compound; symmetry; system; measured; functional; remark; result
MgVSi2O6; C2/c; -; -; r2SCAN+U; -; "shear modulus G 86 GPa; modulus of elasticity in tension 215 GPa"
α-NaO2V; -; -; -; r2SCAN+U; -; "crystal density 4.21 g/cm^3; energy above the lowest-energy combination of other phases -51 meV atom⁻¹"
O6Tc2Ti; Pbcn; -; -; r2SCAN+U; -; magnetization M 0.00 Bohr magnetons per atom
As4Ru; I222; no spin; -; r2SCAN+rVV10; -; mean atomic volume 20.4 Å^3/atom
IrMg3O5; P-1; -; -; DFT-r2SCAN; -; magnetization M 0.00 Bohr magnetons per atom
Hf2Ni5N; Cmcm; -; -; DFT-r2SCAN; -; heat of formation -0.45 eV atom⁻¹
CrN2W; Amm2; -; -; DFT-HSE06; -; "HSE06 bulk modulus 297 GPa; shear modulus calculated with the HSE06 hybrid functional 132 GPa; HSE06 Young's modulus 344 GPa"
GaSbSe5Sn; P-1; -; -; r2SCAN+rVV10; -; magnetization M 0.00 Bohr magnetons per atom
AlFe8 (11-26) surface; R-3; -; -; DFT-r2SCAN; -; work function Φ 4.06 eV
AlCu2FeTe4; P-4m2; -; -; DFT-HSE06; -; mean atomic volume 27.3 Å^3/atom
BaLa5LiMo2O18Tc3; P1; -; -; DFT-HSE06; -; theoretical E_gap 1.65 eV
3C-CSi; F-43m; -; shear modulus 168.3 GPa (β, cubic), Young's modulus 410 GPa (β, whisker); DFT-r2SCAN; -; "shear modulus G 203 GPa; modulus of elasticity in tension 470 GPa"
GeMnO6Te; P321; -; -; r2SCAN+U+rVV10; the magnetic order is undecided; magnetization M 0.19 Bohr magnetons per atom
MgS4Sc2; Cmc21; -; -; DFT-r2SCAN; -; heat of formation -1.99 eV atom⁻¹
TaNb2Se5; Cm; -; -; r2SCAN+rVV10; -; heat of formation -1.00 eV atom⁻¹
Fe3WO6; Pa-3; -; -; r2SCAN+U; -; magnetization M 0.00 Bohr magnetons per atom
F5InPd; P21; -; -; DFT-r2SCAN; -; heat of formation -2.17 eV atom⁻¹
Ca2GeP4Pt; P-1; -; -; DFT-r2SCAN; -; mean atomic volume 21.2 Å^3/atom
Ba2F7Mn; Immm; -; -; r2SCAN+U; -; heat of formation -3.54 eV atom⁻¹
Na2Cd12S15; P1; -; -; r2SCAN+rVV10; -; incompressibility 52 GPa
Ca2O8P2Pd; C2/m; -; -; DFT-HSE06; -; theoretical E_gap 3.68 eV
NiIn2GeO6; Pna21; -; -; r2SCAN+U; -; magnetization M 0.00 Bohr magnetons per atom
CdCo2Zr2; P4/mbm; -; -; DFT-r2SCAN; -; "maximum atomic magnetic moment μ_max 1.35 Bohr magnetons; spontaneous magnetization 0.00 T; absolute value of the spin polarization at EF 0.00 %"
NiO4Rh2; Imma; -; -; r2SCAN+U; -; theoretical smallest direct band-gap energy Eg,dir 1.12 eV